Simulation summary

Formula, System, Method, Remark, "Log10 of the backward rate constant in s⁻¹ (300 °C, per site at unit coverages)"
the reaction Rh(MeCp)* → Rh(cyclo[C(CH2)CHCHCHCH])* + H* on Rh(111), -, harmonic transition-state theory on RPBE//rev-vdW-DF2, "an adsorbate's ring lies on the surface, and has nearly left its metal", 8.6
splitting of surface-bound NH₃ into surface-bound NH₂ and H on the iridium (111) surface already carrying 1.9 cyclopentadienyl ligands per square nanometer, lateral cell area: 1.61 nm², harmonic transition-state theory on optB88-vdW//rev-vdW-DF2, the same calculation in rev-vdW-DF2 missed its lab check on clean surfaces' barriers; the layer rearranges into a lower form than its reference; the layer has a lower arrangement that the search missed, 6.4
the reaction Ru(C6H6)(chd)* + O* → Ru(chd)* + cyclo[CH(O)CHCHCHCHCH]* on Ru(10-11), "chd: 1,3-cyclohexadiene", harmonic transition-state theory on r2SCAN+rVV10//rev-vdW-DF2, "the same calculation in rev-vdW-DF2 missed its lab check on barriers; an adsorbate's ring lies on the surface, and has nearly left its metal; only an estimate, as no saddle converged", -15.6